Computed values

* InGaZnO4 (space group P2/m), Zn on Ga's site next to interstitial H, Ga and Zn ordered in rows, charge +1, spin 1/2, about C1 symmetry, nucleus: Zn with 5 O at 1.93 to 2.17 Å, part of the defect, 2.06 Å from the atom with the most spin: HSE (remark: the isotropic part lacks core polarization) principal ⁶⁷Zn hyperfine value (smallest in size) -12.1 MHz, principal ⁶⁷Zn hyperfine value (middle in size) -13.0 MHz, principal ⁶⁷Zn hyperfine value (largest in size) -14.6 MHz
* HfZrO4 (space group Pc), V(O)-V(Hf), spin-1/2 center of approximate C1 symmetry in the -1 charge state, on the O site bonded to 2 Hf and 1 Zr (mean bond length 2.11 Å), polar o-phase, Hf and Zr ordered on alternate (001) planes: DD-PBE0 on HSE06 geometries (remark: this charge is never the stable one) net spin on all the Hf atoms -0.01 electrons, net spin on all the O atoms 1.03 electrons, net spin on all the Zr atoms -0.02 electrons
* clean (110) surface of tungsten, Si atom (in Cl2HSi; bonded to H and 2 Cl, and to 4 W of the surface) of reacted SiHCl3 (split into Cl2HSi (on W) and Cl (on W)), areal coverage of 0.88 per square nanometer: r2SCAN ΔSCF on r2SCAN+rVV10 geometries (remark: its lab check passed, but had no case like this; other products may be lower) core-level Si 2p3/2 binding energy (from the Fermi level, calibrated to one measured line) 100.57 eV
* asymmetric 14.6° tilt grain boundary about [0001], (5 -9 4 0)/(1 -3 2 0) in hcp Ru: r²SCAN radius of the largest interstitial hole, to the nearest nucleus 2.04 Å
* Zr2Ag (space group I4/mmm), r2SCAN structure: r2SCAN+SOC + Boltzmann transport with a constant mean free path (remark: the same calculation in r2SCAN missed its lab check; the mean Hall coefficient's sign depends on the scattering that is assumed) ordinary weak-field Hall coefficient at 295 K (negative if electron-like) (field along a) 0.411 ×10⁻¹⁰ m³/C, ordinary weak-field Hall coefficient at 295 K (negative if electron-like) (field along c) -2.19 ×10⁻¹⁰ m³/C, ordinary weak-field Hall coefficient at 295 K (negative if electron-like) (averaged over directions) -0.457 ×10⁻¹⁰ m³/C
* H⁺ fragment ion production via e⁻ + CHClI2 → CClI2 + H⁺ + 2e⁻ in the gas phase: PBE0-D3(BJ)//ωB97X-D3(BJ) thermochemical threshold energy at 0 K 17.34 eV
* addition channel of the gas-phase MoO2Cl2 + HCHO reaction leading to Mo(HCOO)(OH)Cl2: ωB97X-D3(BJ) transition-state entropy at 298 K and 1 bar (relative to the separated reactants, triplet path, step 2 of 2) -147.7 J/(mol K), zero-point contribution to the transition-state enthalpy (relative to the separated reactants, triplet path, step 2 of 2) -6.6 kJ/mol
* sapphire (Al2O3), Rh(Al) defect, M_tot = 2 μ_B at q = -2, M_tot = 1 μ_B at q = -3: HSE (remark: one charge is never the lowest (negative U); one vibration describes it poorly; such barriers missed their lab check, and real ones can be far lower) classical capture barrier from the configuration-coordinate curves (electron capture at charge -2) 1.00 eV
* Si(100)-(2×1):H with one H on each dimer atom, etch step (*Si)SiF3 + HCl(g) → *SiH + SiClF3(g) (HCl breaking the last Si-Si back bond; once the site has reacted with 2 HF), in-plane supercell area: 1.18 nm2: ωB97M-V//r2SCAN+rVV10 (remark: not checked against measurements) adsorption energy before reaction (negative if bound) -0.19 eV, reaction energy (from the separated reactants to the separated products, at the best site found) -0.92 eV
* Ti2N (space group P42/mnm), Ni diffusing by the vacancy mechanism, substitutional on the Ti site, paired with V_Ti: optB86b-vdW on r2SCAN geometries (remark: not checked against measurements) solute-vacancy binding energy (positive if they attract) 0.51 eV
* Cu(111) with adsorbed CH2CHOH: optB88-vdW//rev-vdW-DF2 (remark: the same calculation in rev-vdW-DF2 missed its lab check) adsorption energy (negative if bound) -0.52 eV, formation energy (against CH4(g), H2O(g) and H2(g)) 2.39 eV
* amorphous In-Ga-Zn-O (In:Ga:Zn = 1:2:1), Zn atom (bonded to 3 O and 1 H; to 4 O without the defect; 1.71 Å from the defect) at an O vacancy holding one H (charge +1; as H on metal; the missing O was bonded to 1 Ga and 3 Zn; nearest metals Zn at 1.7 Å, Zn at 1.9 Å, Zn at 2.1 Å, Ga at 2.7 Å and In at 3.5 Å): HSE06 on r2SCAN geometries (remark: such values missed their lab check; a learned potential made the glass) quadrupole coupling C_Q of ⁶⁷Zn 24.5 MHz
* amorphous oxide of In and Zn in the atomic ratio 1:3, O atom (neighbours Zn at 1.95 Å (which has 4 O), Zn at 2.00 Å (4 O), Zn at 2.02 Å (4 O), Zn at 2.12 Å (3 O); 3.7 Å from the defect) at an O vacancy (charge 0; the missing O was bonded to 2 In and 2 Zn; nearest metals In at 1.4 Å, Zn at 2.1 Å, In at 2.7 Å, Zn at 3.2 Å and Zn at 3.3 Å): LAK on r2SCAN geometries (remark: such values missed their lab check; a learned potential made the glass; includes a lasting rearrangement of the glass) quadrupole coupling C_Q of ¹⁷O 1.45 MHz, field-gradient asymmetry η 0.85
* SiOCH, modeled as methylated amorphous SiO2 with 2.8 Si-CH3 and 1.4 OH per nm², reaction O-H* + PCl3 → O-PCl2* + HCl, lateral cell area 1.45 nm², under 10 Pa of gas: transition-state theory on optB88-vdW//r2SCAN+rVV10 (remark: r2SCAN+rVV10 missed its lab check on sticking probabilities; one patch of a glass that a learned potential made; the slab may have a lower form) Arrhenius activation energy of the reaction from the adsorbed state (250 °C) 1.37 eV, log10 of the rate constant of the reaction from the adsorbed state in s⁻¹ (250 °C) -1.5, log10 of the reverse rate constant in s⁻¹ (250 °C) -2.5, log10 of the reaction probability per collision (250 °C) -11.9
* reaction 4 [Al(N(CH3)2)3]2(g) + Ta(CH3)3Cl2(g) → Al3Ta(s) + 3 Al(N(CH3)2)2(CH3)(g) + 2 Al(N(CH3)2)2Cl(g) + 7 HN(CH3)2(g) + 7 CH3NCH2(g): optB88-vdW//rev-vdW-DF2 (remark: this method missed its lab check, putting depositions too far uphill) electronic reaction energy 18.30 eV, reaction free energy with each gas at 1 bar (200 °C) 5.44 eV, reaction free energy with each gas at 1 bar (300 °C) 2.95 eV, reaction free energy with each gas at 1 bar (400 °C) 0.49 eV
* single gas-phase pair of neutral V and Pt atoms, lowest-lying state found, central collision (b = 0), energy in the centre-of-mass frame: scalar-relativistic MP2 (remark: not checked against measurements) distance of closest approach (at 300 eV) 0.854 Å, distance of closest approach (at 1000 eV) 0.639 Å, distance of closest approach (at 3000 eV) 0.4587 Å
* TiN(001)/a-Al2O3/TiN(001) stack with 5.2 extra O atoms per nm², O atom (bonded to 2 Al at 1.78 to 1.80 Å and 1 Ti at 2.03 Å; 3.0 Å from the defect's centre; 2.1 Å into the amorphous Al2O3 from the electrode's outer plane) at an N vacancy (in the electrode's outer plane) in a stack: PBEsol ΔSCF on r2SCAN geometries (remark: atoms' shifts narrowly missed their lab check; one small model of the interface; the stack has a lower, rebuilt form; includes a wider rearrangement of the stack; atoms move off their sites; the oxide's binding energies are probably too high) core-level O 1s binding energy (from the Fermi level, calibrated to one measured line) 531.15 eV
* aqueous-phase C2HF3O2, singlet, protonated at carboxyl O; ligand, in any protonation state: trifluoroacetate: B3LYP-D4/C-PCM with 12 explicit outer waters (remark: a species often fell apart among outer waters) number of hydrogen bonds donated to the outer waters 1, number of hydrogen bonds accepted from the outer waters 2
* Nb(cyclo[CCHCHCHCH])* → Nb* + cyclo[CCHCHCHCH]* on Si-terminated NbSi2(10-12): harmonic transition-state theory on RPBE//rev-vdW-DF2 (remark: the surface itself rearranges; a much lower path may exist; DFT didn't follow the whole path; the saddle is mainly another motion than the bond's breaking) log10 of the forward rate constant in s⁻¹ (200 °C) -17.4, log10 of the forward rate constant in s⁻¹ (300 °C) -12.1, log10 of the forward rate constant in s⁻¹ (400 °C) -8.3, log10 of the backward rate constant in s⁻¹ (300 °C, per site at unit coverages) 3.3
* rutile modification of TiO2, (110) film at +0.5% biaxial strain, space group Imma, the ideal rutile cell's axes a ≤ b: r2SCAN+rVV10 (remark: not checked against measurements; its symmetry isn't settled) lattice constant a 4.590 Å, lattice constant b 4.590 Å, lattice constant c 2.965 Å, volume per formula unit 31.24 Å³, largest deviation of a cell angle from 90° 0.4 degrees
* the aqueous equilibrium [FeCl(H2O)5]²⁺ ⇌ [FeCl(OH)(H2O)4]⁺ + H⁺: PBE0-D3(BJ)/SMD//B3LYP-D4 with 12 explicit outer waters (remark: the same calculation in ωB97M-V/SMD missed its lab check; the method's mean absolute error on like measurements is 2.2 log units) pKa at 25 °C 3.5
* amorphous In-Ga-Zn-O (In:Ga:Zn = 2:1:1), O atom (neighbours Zn at 1.91 Å (which has 4 O), In at 2.09 Å (5 O), In at 2.16 Å (6 O), Ga at 2.31 Å (4 O); 2.34 Å from the defect) at an O vacancy (charge 0; the missing O was bonded to 1 In, 1 Ga and 2 Zn; nearest metals In at 1.5 Å, Ga at 1.8 Å, Zn at 1.8 Å, Zn at 2.8 Å and Ga at 3.7 Å): r2SCAN ΔSCF (remark: not checked against measurements; a learned potential made the glass) core-level O 1s binding-energy shift (relative to its element's mean in the defect-free film) 0.02 eV
* Li2CdGe (space group Fm-3m), r2SCAN lattice parameters and atomic positions: r2SCAN+SOC + Boltzmann transport with a constant mean free path (remark: not checked against measurements; the lattice has imaginary phonons at 295 K in one or more functionals) transverse orbital magnetoresistance Δρ/ρ (averaged over three axes, with field times mean free path at 100 T nm) 1.2 %, transverse orbital magnetoresistance Δρ/ρ (averaged over three axes, with field times mean free path at 1000 T nm) 34 %, longitudinal orbital magnetoresistance Δρ/ρ (averaged over three axes, with field times mean free path at 100 T nm) 0.76 %, longitudinal orbital magnetoresistance Δρ/ρ (averaged over three axes, with field times mean free path at 1000 T nm) 13 %
* Ti(OMe)4 adsorbed on fluorinated monoclinic HfO2(-111), with 18.3 F per nm², coverage 0.76 per nm², intact: r2SCAN+rVV10 (remark: the surface is metastable, as it has a lower form; a bond of the surface opens) net Bader charge on the adsorbate 0.26 e, vacuum level shift on adsorption -1.86 eV